AlAgS2 (P3m1), uniaxially strained by +1% along [11-20], zero transverse strain
functional: DFT (PBEsol)
energy relative to the unstrained cell: 0.705 meV/atom
uniaxial stress, positive in tension: 1.296 GPa

TaLaBa2O6 (C2/m), -0.5% [100] uniaxial strain
functional: DFT (r2SCAN)
energy relative to the unstrained cell: 0.245 meV/atom
uniaxial stress, positive in tension: -0.810 GPa

Pd3PtMg2 (Cmmm), (001)-plane biaxial strain: +2.25%, cell clamped out of plane
functional: PET-OMat-S (machine-learned potential)
energy relative to the unstrained cell: 12.26 meV/atom
mean in-plane stress, positive in tension: 5.212 GPa

AlMn (Pm-3m), uniaxially strained by +1.5% along [111], zero transverse strain
functional: DFT (r2SCAN)
remark: doubtful
energy relative to the unstrained cell: 1.794 meV/atom
uniaxial stress, positive in tension: 3.684 GPa

ordered GaP0.2As0.8 (Imm2), (001)-plane biaxial strain: +3%, cell clamped out of plane
functional: PET-OMat-S (machine-learned potential)
energy relative to the unstrained cell: 17.24 meV/atom
mean in-plane stress, positive in tension: 3.717 GPa

Sn3TiO8 (Immm), +1% equibiaxial strain in (001)
functional: rigid-ion Morse (force field)
energy relative to the unstrained cell: 3.776 meV/atom
mean in-plane stress, positive in tension: 5.080 GPa

CoPtCu5 (R3m), +2.4% biaxial strain in the (0001) plane
functional: HSEsol
remark: doubtful
energy relative to the unstrained cell: 14.50 meV/atom

MgCd6S7 (R3m), +0.75% biaxial strain in the (0001) plane
functional: PET-OMat-S (machine-learned potential)
energy relative to the unstrained cell: 0.868 meV/atom
mean in-plane stress, positive in tension: 0.697 GPa

Al3InP3Sb (Pmm2), -1% [001] uniaxial strain
functional: MACE-MPA-0 (machine-learned potential)
energy relative to the unstrained cell: 0.462 meV/atom
uniaxial stress, positive in tension: -0.594 GPa

α-Ga2O3 (R-3c), +2.25% shear strain between [0001] and [11-20]
functional: DFT (r2SCAN)
energy relative to the unstrained cell: 1.385 meV/atom
shear stress: 1.995 GPa

Al3GaN2P2 (P3m1), (11-20)-plane biaxial strain: +1.5%, cell clamped out of plane
functional: MACE-MPA-0 (machine-learned potential)
energy relative to the unstrained cell: 5.201 meV/atom
mean in-plane stress, positive in tension: 3.471 GPa

AgNaI6 (P-1), (001)-plane biaxial strain: +1.5%, cell clamped out of plane
functional: DFT (r2SCAN)
energy relative to the unstrained cell: 1.291 meV/atom
mean in-plane stress, positive in tension: 0.296 GPa

Al3AgMn2 (P4/mmm), uniaxially strained by -4.5% along [001], zero transverse strain
functional: PET-OMat-S (machine-learned potential)
energy relative to the unstrained cell: 12.51 meV/atom
uniaxial stress, positive in tension: -6.022 GPa

La4SiGeBr4 (P2/m), strained +2.4% in shear between [100] and [010]
functional: rev-vdW-DF2
energy relative to the unstrained cell: 1.353 meV/atom
shear stress: 0.548 GPa

CuAu3 (Pm-3m), +1% equibiaxial strain in (110)
functional: EAM (force field)
energy relative to the unstrained cell: 1.856 meV/atom
mean in-plane stress, positive in tension: 1.940 GPa

Hg3PbSSe3 (P3m1), -4.5% equibiaxial strain in (0001)
functional: vdW-DF
energy relative to the unstrained cell: 25.38 meV/atom
mean in-plane stress, positive in tension: -2.686 GPa

Cu7Hg3 (C2/m), uniaxially strained by +3% along [001], zero transverse strain
functional: DFT (PBEsol)
remark: doubtful
energy relative to the unstrained cell: 6.205 meV/atom

MAX-phase GaV2C, -0.5% [1-100] uniaxial strain
functional: PET-MAD-S 1.6 (machine-learned potential)
energy relative to the unstrained cell: 0.251 meV/atom
uniaxial stress, positive in tension: -1.329 GPa

Pd7Mo (I4/mmm), -0.75% equibiaxial strain in (100)
functional: MEAM (force field)
energy relative to the unstrained cell: 0.872 meV/atom
mean in-plane stress, positive in tension: -1.284 GPa

Al5GaAs4Sb2 (P3m1), strained +5.4% in shear between [0001] and [1-100]
functional: MACE-MPA-0 (machine-learned potential)
energy relative to the unstrained cell: 5.870 meV/atom
shear stress: 1.367 GPa

Al3Ru (P63/mmc), (11-20)-plane biaxial strain: +2%, cell clamped out of plane
functional: DFT (r2SCAN)
remark: doubtful
energy relative to the unstrained cell: 12.48 meV/atom

BaSi2 (P4332), -1.2% biaxial strain in the (001) plane
functional: DFT (PBEsol)
energy relative to the unstrained cell: 2.034 meV/atom
mean in-plane stress, positive in tension: -1.092 GPa

In4Ag5Ni (C2/m), +1.2% equibiaxial strain in (001)
functional: DFT (PBEsol)
remark: doubtful
energy relative to the unstrained cell: 1.892 meV/atom

CuAl2-type Sn2Fe, -0.8% equibiaxial strain in (001)
functional: r²SCAN+rVV10
remark: doubtful
energy relative to the unstrained cell: 1.426 meV/atom
mean in-plane stress, positive in tension: -1.527 GPa